Within DFT-PBEsol, ordered Sn0.5Ge0.5S in R-3m, #166 (remark: without LO-TO splitting) is found to have a highest phonon wavenumber at q = 0 (without LO–TO splitting) of 231 1/cm.